Computed values

Q: What does rev-vdW-DF2 give for SiI2N(CH3)2 adsorbed on the Si-terminated HfSi(210) surface (b < c < a) (remark: this method missed its lab check; some starts fell apart, so it may be short-lived)?
A: The formation energy relative to CH4(g), NH3(g), SiH4(g), HI(g) and H2(g) is -2.47 eV.

Task: estimate the r2SCAN+rVV10//rev-vdW-DF2 result for CH3N(CH2)CHC(CH2)O on a NiSi(010) surface terminated by both Ni and Si atoms (indexed with b < a < c) (remark: the same calculation in rev-vdW-DF2 missed its lab check).
Answer: formation energy (gas-phase reference states: CH4, H2O, NH3, H2) 3.75 eV

Q: What does RPBE//rev-vdW-DF2 give for CH3C(CH2)N adspecies on the Al termination of NiAl(100) (remark: the same calculation in rev-vdW-DF2 missed its lab check)?
A: The ΔEf (vs. CH4(g), NH3(g), H2(g)) is 2.37 eV.

Q: What does HSE06 hybrid DFT give for H interstitial near the amorphous HfO2/amorphous InGaZnO4 interface (5.8 Å into the amorphous InGaZnO4 from interface 1, bonded to 1 O at charge +1, bonded to 1 Ga + 1 In + 1 Zn at charge -1, Fermi level at the VBM of amorphous InGaZnO4, against H2 molecules) (remark: one site in one model; its depth differs with its charge; not checked against measurements)?
A: The E^f (q = -1) is 3.75 eV.

Q: What does rev-vdW-DF2 give for SiHI2 adsorbed on Si-terminated Mo3Si(110) precovered with 14.8 F per nm² (1.35 nm² cell) (remark: this method missed its lab check on clean surfaces; the surface itself rearranges; the layer rearranges into a higher form than its reference, and a lower one may exist; the layer has a lower arrangement that the search missed; may include a further rebuilding of the surface)?
A: The ΔEf (vs. HI(g), SiH4(g), H2(g)) is -1.45 eV.

Task: estimate the r2SCAN+rVV10//rev-vdW-DF2 result for CHCC(O)CHCHCC adsorbed on Rh(100) (remark: the same calculation in rev-vdW-DF2 missed its lab check).
Answer: ΔEf (vs. CH4(g), H2O(g), H2(g)) 8.13 eV

Q: What does r2SCAN+rVV10//rev-vdW-DF2 give for Al(CH3) adsorbed on Al/Rh-terminated RhAl(110) precovered with 5.9 P per nm² (1.01 nm² cell) (remark: the same calculation in rev-vdW-DF2 missed its lab check on clean surfaces; the surface itself rearranges)?
A: The formation energy relative to Al(s), CH4(g) and H2(g) is -1.12 eV and the E_ads − E_ads(clean surface), positive if weaker is -0.10 eV.

Task: estimate the HSE06 hybrid DFT result for H_i near the interfaces of the ZrO2/SiO2/Si(001) stack (1.3 Å into the amorphous SiO2 from interface 1, the upper (001) face of Si against SiO2, bonded to 1 O at charge +1, bonded to 1 Si at charge -1, Fermi level at the VBM of Si, against H2 molecules) (remark: one site in one model; not checked against measurements).
Answer: E^f (q = +1) 0.69 eV

Task: estimate the RPBE//rev-vdW-DF2 result for CH3O adsorbed on Ru(10-15) precovered with 2.4 Me-amd per nm² (1.69 nm² cell, Me-amd: N,N'-dimethylacetamidinate) (remark: the same calculation in rev-vdW-DF2 missed its lab check on clean surfaces).
Answer: ΔEf (vs. CH4(g), H2O(g), H2(g)) 2.11 eV

Q: What does r2SCAN+rVV10//rev-vdW-DF2 give for SiH2I adsorbed on Ni-terminated δ-Ni2Si(100) (axes b < a < c) precovered with 13.4 Si per nm² (1.05 nm² cell) (remark: the same calculation in rev-vdW-DF2 missed its lab check on clean surfaces; the surface itself rearranges)?
A: The ΔEf (vs. SiH4(g), HI(g), H2(g)) is -2.14 eV.

Task: estimate the RPBE//rev-vdW-DF2 result for CH3CH2O adsorbed on Ir(111) precovered with 3.1 acac per nm² (1.61 nm² cell, acac: acetylacetonate) (remark: the same calculation in rev-vdW-DF2 missed its lab check on clean surfaces; the layer has a lower arrangement that the search missed; the search may have missed a lower arrangement of the layer).
Answer: ΔEf (vs. CH4(g), H2O(g), H2(g)) 3.74 eV

Task: estimate the HSE06 hybrid DFT result for a near-interface P vacancy, Al2O3 on In-terminated (001) InP (2.0 Å into the InP from interface 1, the upper cation-terminated (001) face of InP against Al2O3, at a site bonded to 4 In, Fermi level at the VBM of InP, against black P) (remark: one site in one model; includes a wider rearrangement of the stack; a charge may be bound only by the small cell; not checked against measurements).
Answer: E^f (q = 0) 1.93 eV

Q: What does r2SCAN meta-GGA give for one Cl atom replacing one O atom in amorphous In-Ga-Zn oxide (In:Ga:Zn atomic ratio 5:1:6) (EF at CBM, vs. ½Cl2 and ½O2, original O-site coordination: 1 Ga (1.87 Å) + 3 Zn (2.02, 2.10, 2.14 Å)) (remark: a learned potential made the glass; not checked against measurements; one site in one model; may include the glass's own relaxation; includes a lasting rearrangement of the glass)?
A: The defect formation energy E^f[X^q] for q = +1 is 0.22 eV.

Q: What does HISS give for F on O's site in amorphous InGaZnO4 (cooled at 270 K/ps) (at an O site originally bonded to Zn at 1.87 Å, Zn at 1.98 Å, In at 2.08 Å, In at 2.22 Å, Fermi level at the conduction band minimum, against ½F2 and ½O2) (remark: a learned potential made the glass; not checked against measurements; one site in one model)?
A: The defect formation energy E^f[X^q] for q = +1 is -0.79 eV.

Q: What does RPBE//rev-vdW-DF2 give for SiCl2CH3 adsorbed on Co/Si-terminated CoSi2(110) (remark: the same calculation in rev-vdW-DF2 missed its lab check)?
A: The formation energy (gas-phase reference states: CH4, SiH4, HCl, H2) is -1.33 eV.

Q: What does rev-vdW-DF2 give for adsorbed CF2 on Pt(111) (remark: this method missed its lab check)?
A: The ΔEf (vs. HF(g), CH4(g), H2(g)) is 1.89 eV.

Q: What does HISS give for H at an interstitial site near the interface between (001)-oriented bixbyite In2O3 and an amorphous Al2O3 overlayer (0.9 Å into the bixbyite In2O3 from interface 1, bonded to 1 O at charge +1, bonded to 1 Al + 1 In at charge -1, Fermi level at the VBM of bixbyite In2O3, against H2 molecules) (remark: one site in one model; includes a wider rearrangement of the stack; its depth differs with its charge; not checked against measurements)?
A: The E^f (q = +1) is -4.52 eV.

Q: What does HSE06 hybrid DFT give for H interstitial near the 4H-SiC(11-20)/nitrided SiO2 interface (4.9 Å into the amorphous SiO2 from interface 2, bonded to 1 O at charge +1, bonded to 1 Si at charge -1, Fermi level at the VBM of 4H-SiC, against H2 molecules) (remark: one site in one model; its depth differs with its charge; not checked against measurements)?
A: The E^f (q = -1) is 4.01 eV.

Q: What does HSE06 hybrid DFT give for a Si vacancy near the HfSiO4/Si(001) interface (3.1 Å inside the Si at interface 1, the upper (001) face against HfSiO4, a site bonded to 4 Si, Fermi level at Si VBM, with Si as reservoir) (remark: one site in one model; includes a wider rearrangement of the stack; the defect moves or rebonds away from this site; not checked against measurements)?
A: The E^f (q = 0) is 2.40 eV and the E^f (q = -1) is 3.76 eV.

Q: What does RPBE//rev-vdW-DF2 give for hydrogen atom on Ru/Si-terminated RuSi(110) with the CsCl structure, precovered with Cl at 7.2 per nm² (A = 0.97 nm²) (remark: the same calculation in rev-vdW-DF2 missed its lab check on clean surfaces)?
A: The formation energy relative to H2(g) is 0.14 eV and the E_ads − E_ads(clean surface), positive if weaker is 0.24 eV.

Task: estimate the r2SCAN+rVV10//rev-vdW-DF2 result for atomic H adsorbed on Al-terminated D023-ZrAl3(110) (remark: the same calculation in rev-vdW-DF2 missed its lab check).
Answer: formation energy relative to H2(g) -0.32 eV

Q: What does HISS give for an H atom in an interstitial position near the boundary between orthorhombic Hf0.5Zr0.5O2(100) and amorphous Al2O3 (3.5 Å into the amorphous Al2O3 from interface 1, bonded to 1 O at charge +1, bonded to 2 Al at charge -1, Fermi level at the VBM of orthorhombic Hf0.5Zr0.5O2, against H2 molecules) (remark: one site in one model; not checked against measurements)?
A: The E^f (q = 0) is 2.61 eV and the E^f (q = -1) is 5.72 eV.

Q: What does HSE06 hybrid DFT give for an O interstitial near the Al2O3/GaN(0001) interface (5.9 Å into the GaN from interface 1, the Ga face, (0001), of GaN against Al2O3, bonded to 4 Ga at charge +2, bonded to 3 Ga + 1 N at charge 0, Fermi level at the VBM of GaN, against O2 molecules) (remark: one site in one model; includes a wider rearrangement of the stack; the defect moves or rebonds away from this site; not checked against measurements)?
A: The E^f (q = +2) is -1.21 eV and the E^f (q = +1) is 0.30 eV.

Q: What does HSE06+D3(BJ) give for an interstitial O defect in the near-interface region of an amorphous SiO2/monolayer MoS2 stack (0.2 Å into the monolayer MoS2 from interface 1, bonded to 1 S at charge 0, bonded to 1 S at charge -2, Fermi level at the VBM of monolayer MoS2, against O2 molecules) (remark: one site in one model; not checked against measurements)?
A: The E^f (q = 0) is -0.74 eV.

Q: What does HSE06 hybrid DFT give for O interstitial in an amorphous Ga-Zn mixed oxide (Ga:Zn = 5:1 by moles of metal) (site that relaxes to a peroxide ion in charge state 0, with one O bonded to Ga at 2.00 Å and Zn at 2.32 Å and the second O to two Ga at 1.89 and 1.93 Å, EF = E_CBM, μ referenced to ½O2) (remark: a learned potential made the glass; not checked against measurements, and a related check on crystals missed; one site in one model)?
A: The defect formation energy E^f[X^q] for q = -2 is -2.56 eV.

Q: What does HISS give for the Al2O3/4H-SiC(0001) interface with one nearby C atom replaced by Si (0.5 Å into the 4H-SiC from interface 2, the C face, (000-1), of 4H-SiC against Al2O3, at a site bonded to 1 O + 3 Si, Fermi level at the VBM of 4H-SiC, against Si and graphite) (remark: one site in one model; involves a charge that breaks a bond of the interface's own; not converged with the cell's size; not checked against measurements)?
A: The E^f (q = -1) is 3.31 eV.

Q: What does r2SCAN+rVV10//rev-vdW-DF2 give for COH adspecies on the Al termination of Ni2Al3(10-11) (remark: the same calculation in rev-vdW-DF2 missed its lab check)?
A: The ΔEf (vs. CH4(g), H2O(g), H2(g)) is 1.65 eV.

Task: estimate the HISS result for an oxygen vacancy close to the interface between nitrided SiO2 and Si(001) (0.1 Å into a-SiO2 from interface 1, 2 Si neighbors (EF = E_VBM of Si, μ set by O2 molecules)) (remark: one site in one model; not checked against measurements).
Answer: E^f (q = 0) 5.34 eV

Task: estimate the RPBE//rev-vdW-DF2 result for SiH2I adsorbed on Si-terminated TaSi2(10-12) precovered with 11.8 Si per nm² (1.53 nm² cell) (remark: the same calculation in rev-vdW-DF2 missed its lab check on clean surfaces).
Answer: ΔEf (vs. SiH4(g), HI(g), H2(g)) -1.01 eV and E_ads − E_ads(clean surface), positive if weaker -0.04 eV

Task: estimate the RPBE//rev-vdW-DF2 result for Al(C2H5)(acac) adsorbed on Al/Cu-terminated θ-CuAl2(101) (acac: acetylacetonate) (remark: the same calculation in rev-vdW-DF2 missed its lab check).
Answer: formation energy taking Al(s), CH4(g), H2O(g) and H2(g) as the reference states 6.30 eV

Q: What does r2SCAN meta-GGA give for N on O's site near the interface of amorphous SiO2 on amorphous InGaZnO4 (0.8 Å into the amorphous InGaZnO4 from interface 1, at a site bonded to 1 Ga + 1 In + 1 Si, Fermi level at the VBM of amorphous InGaZnO4, against N2 molecules and O2 molecules) (remark: one site in one model; includes a wider rearrangement of the stack; not checked against measurements)?
A: The E^f (q = +1) is 3.83 eV.

Q: What does HISS give for a near-interface Mo vacancy in the amorphous HfO2/monolayer MoS2 stack (3.0 Å into the monolayer MoS2 from interface 1, at a site bonded to 6 S, Fermi level at the VBM of monolayer MoS2, against bcc Mo) (remark: one site in one model; includes a wider rearrangement of the stack; not converged with the cell's size; a hybrid's energy for a metal is a doubtful reference; not checked against measurements)?
A: The E^f (q = +4) is 4.16 eV and the E^f (q = +2) is 4.87 eV.